With r2SCAN, we obtain for hafnium zirconium phosphide (HfZr₂P₂) (P4/mbm) a distance between the nearest zirconium and phosphorus atoms of 2.67 angstrom and a distance between the nearest hafnium and phosphorus atoms of 2.69 angstrom.